DFT results

Q: What does r²SCAN give for magnesium substituting for zirconium in ZrB2 (P6/mmm, #191)?
A: The QTAIM atomic charge q(Mg) is 1.69 e, the Mg magnetic moment is 0 μB, the V_rel is -1.8 Å³, the d_min(Mg-B) is 2.53 Å and the d_min(Mg-Zr) is 3.15 Å.

Task: estimate the r²SCAN result for a defect pair of hydrogen in an interstitial position and magnesium substituting for gallium in cubic GaP (charge 0, atom: Mg with 1 H at 1.94 Å and 3 P at 2.39 to 2.42 Å, part of the defect).
Answer: QTAIM atomic charge of Mg in the ground state 1.54 e

Q: What does r2SCAN on r2SCAN+rVV10 geometries give for a surface Mg atom (bonded to 5 O, and to F of the adsorbate; 1.1 Å below the adsorbate-free surface's top heavy atom; Mg-O 2.01 to 2.12 Å, Mg-adsorbate F 1.98 Å; one of 2 alike) beside reacted WF6 (split into F5OW (with O from the slab, with no bond to the surface) and F (on Mg)) on hydroxylated MgO(111) (13.1 bridging OH/nm²) (coverage 1.09 per nm²) (remark: other products may be lower)?
A: The atoms-in-molecules (AIM) charge on Mg in the ground state is 1.67 e and the Bader charge of Mg with the core hole (hole charge included) is 2.32 e.

Q: What does r²SCAN give for Mg on Ni's site in amorphous Ni50Zr50 (mean over sites) (remark: a learned potential made the glass)?
A: The Bader effective charge of Mg, positive for electron loss is 1.32 e, the Bader atomic volume of Mg is 7.0 Å³, the μ(Mg) is 0 μB and the separation of the magnesium atom from its closest neighbor is 2.57 Å.

Task: estimate the r²SCAN result for Hf on Al's site next to Mg on Al's site in alpha-Al2O3 (R-3c) (charge 0, atom: Mg with 6 O at 1.90 to 2.14 Å, part of the defect).
Answer: QTAIM atomic charge of Mg in the ground state 1.66 e

Q: What does r²SCAN give for Mg migration by the interstitial mechanism in Ta2C (P-3m1)?
A: The Bader charge of Mg in the lowest-energy configuration is 1.37 e, the m_Mg, lowest-energy state is 0 μB, the ΔV_rel (ground state) is 17.8 Å³, the closest Mg-Ta contact in the lowest-energy structure is 2.39 Å and the closest Mg-C contact in the lowest-energy structure is 2.45 Å.

Task: estimate the r²SCAN result for magnesium interstitial in hydrogenated SiCN glass, 21 at.% hydrogen (charge 0, mean over cells) (remark: the glass is a bond-switching model; the guest binds to a flaw of the glass in some cells).
Answer: Bader charge of Mg in the initial-state minimum before the hop 1.70 e, initial-state total magnetic moment for migration 0.0 μB, first-neighbor distance of Mg at the starting point of the migration path 1.96 Å and elastic strain energy of the glass network at the start of migration 2.22 eV